First-principles data

hydroxylated tetragonal SrTiO3(001), SrO-ended, with 3.3 OH that bridge two Sr and 3.3 lattice OH per nm² / PBEsol ΔSCF on r2SCAN+rVV10 geometries (remark: its lab check passed, but had no case like this; the real surface's full reconstruction is left out; the surface is metastable, as it has a lower form; its calibration, in a metal, may not carry over) / E_B(Sr 3d5/2) (interior site ~5 Å deep, E_vac = 0, calibrated to one experimental line) 136.07 eV / E_B(Ti 2p3/2) (interior site ~5 Å deep, E_vac = 0, calibrated to one experimental line) 460.08 eV